First-principles data

Formula; Symmetry; Case; Functional; Remark; Surface energy [J/m²]
AlB₂P₃; P3m1; (11-20) facet, 3.4 Å thin film; PET-OMAD-S+D3(BJ) (machine-learned potential); -; 1.21
TiNbCN; R3m; (11-20) facet, 6.1 Å thin film; DFT (PBEsol); -; 3.17
PdNi; C2/m; (100) facet, 17.4 Å thin film; EAM (force field); -; 1.55
orthorhombic NiGe; Pnma; (100) facet, 8.1 Å thin film; DFT (PBEsol); doubtful: it includes the strain energy of another functional's geometry; 2.05
CsI₃; Pnma; (001) facet, 5.0 Å thin film; DFT (r2SCAN); -; 0.09
PdPb₄; Ccce; (110) facet, 8.8 Å thin film; DFT (PBEsol); -; 0.57
orthorhombic PtSi; Pnma; (010) facet, 5.4 Å thin film; DFT (r2SCAN); doubtful: it includes the strain energy of another functional's geometry; 1.58
Y₂ScGaN₄; Cm; (010) facet, 8.1 Å thin film; DFT (r2SCAN); -; 2.21